* WBr4(ads) → WBr3(ads) + Br(ads) on Si-terminated tetragonal WSi2(112): harmonic transition-state theory on optB88-vdW//rev-vdW-DF2 (remark: the same calculation in rev-vdW-DF2 missed its lab check on barriers; the surface itself rearranges; the saddle has no imaginary mode on a rigid slab; the saddle is mainly another motion than the bond's breaking; further bonds break past the saddle) log₁₀ of the forward rate constant k_f (s⁻¹) at 200 °C 11.9, log₁₀ of the forward rate constant k_f (s⁻¹) at 300 °C 12.0, log₁₀ of the forward rate constant k_f (s⁻¹) at 400 °C 12.1